Calculated properties

When hexagonal HfWN$_2$ (space group P$\bar{6}$m2) is calculated with LDA, the average volume per atom is 11 Å³/atom.